First-principles data

According to r2SCAN meta-GGA, LaNi2PN (Cmcm) has a colour CIELAB (L*) of 70, a colour CIELAB (a*) of 5, a colour CIELAB (b*) of 5 and a colour CIELAB (C*) of 7.
According to r2SCAN meta-GGA, Sr3Ag4Zn4 (Immm) has a colour CIELAB (L*) of 89, a colour CIELAB (a*) of 0.00, a colour CIELAB (b*) of 2 and a colour CIELAB (C*) of 2.
According to r2SCAN meta-GGA, SrCoSn3 (I4mm) has a colour CIELAB (L*) of 79, a colour CIELAB (a*) of 5, a colour CIELAB (b*) of 5 and a colour CIELAB (C*) of 7.
At the r2SCAN meta-GGA level, Hf2InSb3 (P-4m2) shows a colour CIELAB (L*) of 72, a colour CIELAB (a*) of -1, a colour CIELAB (b*) of -5 and a colour CIELAB (C*) of 5.
At the r2SCAN meta-GGA level, Ca2Rh2Zn (Immm) shows a colour CIELAB (L*) of 75, a colour CIELAB (a*) of 0.00, a colour CIELAB (b*) of 4 and a colour CIELAB (C*) of 4.
According to r2SCAN meta-GGA, Mg8RhPd2 (Immm) has a colour CIELAB (L*) of 81, a colour CIELAB (a*) of 7, a colour CIELAB (b*) of 2 and a colour CIELAB (C*) of 7.
According to r2SCAN meta-GGA, Sc4Co2NiIr (R-3m) has a colour CIELAB (L*) of 72, a colour CIELAB (a*) of 5, a colour CIELAB (b*) of -1 and a colour CIELAB (C*) of 5.
At the r2SCAN meta-GGA level, Cr2IrC (P6_3/mmc) shows a colour CIELAB (L*) of 85, a colour CIELAB (a*) of -1, a colour CIELAB (b*) of -1 and a colour CIELAB (C*) of 1.
According to r2SCAN meta-GGA, BaMg4Ag2 (P42/mnm) has a colour CIELAB (L*) of 88, a colour CIELAB (a*) of -3, a colour CIELAB (b*) of -1 and a colour CIELAB (C*) of 3.
At the r2SCAN meta-GGA level, Y3ZnAl2 (P4/mmm) shows a colour CIELAB (L*) of 81, a colour CIELAB (a*) of 0.00, a colour CIELAB (b*) of 1 and a colour CIELAB (C*) of 1.
At the r2SCAN meta-GGA level, Ba2Mg5In3 (P-4m2) shows a colour CIELAB (L*) of 80, a colour CIELAB (a*) of 2, a colour CIELAB (b*) of -3 and a colour CIELAB (C*) of 4.
According to r2SCAN meta-GGA, NiZn15 (P-6m2) has a colour CIELAB (L*) of 88, a colour CIELAB (a*) of -1, a colour CIELAB (b*) of 1 and a colour CIELAB (C*) of 1.
At the r2SCAN meta-GGA level, Fe3AuN (Pm-3m) shows a colour CIELAB (L*) of 75, a colour CIELAB (a*) of 2, a colour CIELAB (b*) of 2 and a colour CIELAB (C*) of 3.
According to r2SCAN meta-GGA, RhAu7 (Fm-3m) has a colour CIELAB (L*) of 85, a colour CIELAB (a*) of 3, a colour CIELAB (b*) of 5 and a colour CIELAB (C*) of 5.
According to r2SCAN meta-GGA, Ti2Co3 (I4/mmm) has a colour CIELAB (L*) of 76, a colour CIELAB (a*) of 0.00, a colour CIELAB (b*) of -2 and a colour CIELAB (C*) of 2.
According to r2SCAN meta-GGA, Ba2Au3Ga4Sb (P-4m2) has a colour CIELAB (L*) of 79, a colour CIELAB (a*) of 0.00, a colour CIELAB (b*) of 2 and a colour CIELAB (C*) of 2.